Calculated properties

1. tetragonal ordered Sr₀.₅Ca₀.₅SnO₃ (P4/mmm): mBJ mean electron mass 0.29 m_e